At the r²SCAN level, a neutral Ga-on-Pd antisite (13-fold site) in ordered PdGa0.25Al0.75 [R3, no. 146] (32-atom cell, μ_i = μ_i(pure element)) (remark: doubtful) shows a formation energy E_f of 1.58 eV.
At the HSE06 level, Cu6CaGe2 [P4/mmm, no. 123] shows an average volume per atom of 15.2 Å³ per atom.
At the PBEsol level, the (10-10) surface plane of GaIn2As2Sb [P-3m1, no. 164] (3.4 Å thick) shows an avg. NN distance r_NN of 2.638 Å, a z_max − z_min of the slab's atomic positions of 2.657 Å and a minimum nearest-neighbour distance of 2.494 Å.
According to LDA, the (010) surface plane of HfBa2OS3 [Immm, no. 71] (12.4 Å thick) (remark: doubtful: it includes the strain energy of another functional's geometry) has a surface energy of 0.78 J m-2.
At the DD-r2SCANH level, SnS2 [I4_1/amd, no. 141] shows a calculated widest DOS gap near the Fermi level E_F of 2.306 eV and a calculated energy of the lowest unoccupied state relative to the highest occupied state of 2.306 eV. As measured, SnS2 (hexagonal, P-3m1) has a band gap of 2.3 eV.
According to PBEsol, Sn2Ir2Zn [P-3m1, no. 164] has a bulk modulus B_0 of 159 GPa.
According to r2SCAN+D3(BJ)-ATM, the (010) surface plane of NbInSr2O6 [P2_1/c, no. 14] (8.6 Å thick) (remark: doubtful: it includes the strain energy of another functional's geometry) has a surface energy of 1.42 J m-2.
According to r²SCAN, substitutional Ga on the Cu site (site 3 of 3) in Zn4Cu3Ag [P4/mmm, no. 123] (substituted fraction x = 1/12) has a ⟨d_NN⟩ (dopant site, 12-fold coordination) of 2.650 Å and a ΔV_atom/V_atom of 1.116 %.
According to HSE06, the (001) surface plane of ordered KTe0.5Se1.5 [P2_1/c, no. 14] (12.5 Å thick) has an electron affinity of 3.07 eV.
According to PBEsol, Zn4Cu5Ag [P4/mmm, no. 123] has an E_f of -0.06 eV per atom.
According to rSCAN, a neutral vacant S site (site 3 of 4) in MoW2NbS8 [Pmm2, no. 25] (24 atoms per supercell) has a density of states within about 0.4 eV of the Fermi energy of 0.170 states/eV per atom.
According to HSE06, the (100) surface plane of PtLaBN [P4/nmm, no. 129] (7.6 Å thick) (remark: doubtful: it includes the strain energy of another functional's geometry) has a surface energy of 1.67 J m-2.